DFT results

| Crystal | Symmetry | Case | Method | V/N [Å³ per atom] |
|---|---|---|---|---|
| ordered TaAs0.5P0.5 | No. 187 | uniaxial strain ∥ [11-20]: +1% | SevenNet-0 (machine-learned potential) | 16.8 |